cupric oxide, two-dimensional (2D) nanosheet by DFT (PBEsol) => a 3.813 Å, mean nearest-neighbour (NN) spacing 1.923 Å, geometric thickness (center to center of the outermost atoms) 0.508 Å, mean interatomic distance between oxygen and its 4 nearest neighbouring atoms 1.923 Å